Formula & Space group & Case & Theory & Result \\
\hline
delta′-dititanium nitride & I4$_{1}$/amd, tetragonal & +1.5% (001) biaxial strain & GFN1-xTB (tight binding) & strain energy per atom 3.336 meV/atom; avg. in-plane stress (+ = tension) 2.794 GPa \\
InCuO & C2/c & at 2.5 GPa & DFT (r2SCAN) & calculated bandgap energy 0.0 eV \\